DFT results

## YMnRu in Imma
r²SCAN results
energy width ΔE of the hyperbolic window: 0.00 eV
average interband contribution to Im(ε) in the 800–2500 nm range: 43

## BaCaAu2Sn2 in P-3m1
r²SCAN results
B0: 55 GPa

## orthorhombic Sc2SeSi in Cmcm
r²SCAN results
density of electronic states at εF: 0.45 per eV per atom

## Sm2ReC2 in Pnma
r²SCAN results
density of electronic states at εF: 0.37 per eV per atom

## trigonal sodium cobalt gallium fluoride NaCoGaF6 in P-31c
r2SCAN+U results
avg. Bader vol. (Na): 8.3 Å3
avg. Bader vol. (Co): 9.4 Å3
avg. Bader vol. (Ga): 6.5 Å3
avg. Bader vol. (F): 14.7 Å3

## trigonal palladium gold vanadium sulfide PdAuV2S4 in P-3m1
HSE results
calculated Eg: 0.00 eV

## orthorhombic CGeY3 in Pnma
r²SCAN results
n(Y 4d) per atom summed over filled states: 1.9
n(Ge 4s) per atom summed over filled states: 1.4
occupied Ge 4s band center relative to the Fermi level: -8.48 eV
n(Ge 4p) per atom summed over filled states: 3.3
occupied Ge 4p band center relative to the Fermi level: -2.23 eV
n(C 2p) per atom summed over filled states: 3.4

## L10 NiPt in P4/mmm
r²SCAN results
EFG tensor eigenvalue Vzz for Ni: 3.18 ×10²¹ V/m²
EFG asymmetry parameter η at the Ni site: 0.00
Ni quadrupolar coupling magnitude: 12.5 MHz
highest pure quadrupole resonance frequency of nickel: 6.23 MHz